compound	system	functional	result
intermediate in the aqueous cleavage of the Ge-Ge bond of GeH(GeH3)2-GeH3 (a cluster model of germanium) by HF2⁻ with NH4⁺	3 further explicit waters, etchant at 1 mol/L, its parts already together, direct path with no adduct; at this point: with the bond broken and a new group on the center	B3LYP-D4/C-PCM	Ge-Ge distance (bond to the leaving group) 3.401 Å; Ge-F distance (new bond) 2.000 Å; angle between the new bond and the bond to the leaving group 159 degrees
first transition state in the aqueous cleavage of the Ge-Ge bond of GeH(OH)2-GeH3 (a cluster model of germanium) by OH⁻ with N(CH3)4⁺	3 further explicit waters, etchant at 1 mol/L, its parts already together, associative path; at this point: Ge-O forms and 2 H transfers	B3LYP-D4/C-PCM	Ge-Ge distance (bond to the leaving group) 2.430 Å; magnitude of the imaginary frequency 775 cm-1; Ge-O distance (forming bond) 2.433 Å; angle between the forming bond and the bond to the leaving group 82 degrees
solute Ge(OH)2F-GeH3 in liquid H2O	prior to attack on the bond marked by the dash	B3LYP-D4/C-PCM	Ge-Ge distance (bond to the leaving group) 2.443 Å
second transition state in the aqueous cleavage of the Ge-Ge bond of GeH(GeH3)(OH)-GeH3 (a cluster model of germanium) by water (helped by H3PO4)	3 further explicit waters, etchant at 1 mol/L, direct path with no adduct; at this point: H transfer	B3LYP-D4/C-PCM	Ge-Ge distance (bond to the leaving group) 7.956 Å; magnitude of the imaginary frequency 514 cm-1
transition state 2 in the aqueous-phase scission of the Ge-Ge bond of Ge(GeH3)(OH)2-GeH3, a cluster model of Ge, by the HF2⁻ anion	1 further explicit water, etchant at 1 mol/L, associative path; at this point: Ge-Ge breaks	B3LYP-D4/C-PCM	Ge-Ge distance (bond to the leaving group) 3.649 Å; magnitude of the imaginary frequency 34 cm-1
second transition state in the aqueous cleavage of the Ge-Ge bond of Ge(OGeH3)(GeH3)2-GeH3 (a cluster model of germanium under its native oxide) by water	3 further explicit waters, in pure water, associative path; at this point: Ge-Ge breaks	B3LYP-D4/C-PCM	Ge-Ge distance (bond to the leaving group) 3.333 Å; magnitude of the imaginary frequency 45 cm-1
the first transition state in the aqueous oxidation of the Ge-Ge bond of Ge(OH)3-GeH3 (a cluster model of germanium) by H2O2 with F⁻	3 further explicit waters, etchant at 1 mol/L, its parts already together, multistep oxidation; at this point: Ge-O forms and H transfer	B3LYP-D4/C-PCM	Ge-Ge distance (bond to the leaving group) 2.431 Å; magnitude of the imaginary frequency 76 cm-1; Ge-O distance (forming bond) 2.361 Å; angle between the forming bond and the bond to the leaving group 80 degrees
second transition state in the aqueous cleavage of the Ge-Ge bond of GeH2(GeH3)-GeH3 (a cluster model of germanium) by water	2 further explicit waters, in pure water, direct path with no adduct; at this point: 2 H transfers	B3LYP-D4/C-PCM	Ge-Ge distance (bond to the leaving group) 4.491 Å; magnitude of the imaginary frequency 573 cm-1
transition state 2 in the aqueous-phase scission of the Ge-Ge bond of GeH2(GeH3)-GeH3, a cluster model of Ge, by the OH⁻ anion	1 further explicit water, etchant at 1 mol/L, direct path with no adduct; at this point: H transfer	B3LYP-D4/C-PCM	Ge-Ge distance (bond to the leaving group) 4.051 Å; magnitude of the imaginary frequency 1253 cm-1
the first transition state in the aqueous cleavage of the Ge-Ge bond of Ge(GeH3)(OH)2-GeH3 (a cluster model of germanium) by F⁻	4 further explicit waters, etchant at 1 mol/L, associative path; at this point: Ge-F forms	B3LYP-D4/C-PCM	Ge-Ge distance (bond to the leaving group) 2.443 Å; magnitude of the imaginary frequency 60 cm-1; Ge-F distance (forming bond) 2.637 Å; angle between the forming bond and the bond to the leaving group 85 degrees